DFT results

* orthorhombic Pd8GaGe2 (001) surface (space group No. 71), 11.6 Å thin film: PBEsol E_vac − E_F 4.93 eV
* La3In2Ge, slab cut parallel to the (10-10) plane, ~9 Å thick, indexed on the ordered crystal's axes: HSE06 (remark: doubtful: this k-mesh is coarse for a metal) E_vac − E_F 2.97 eV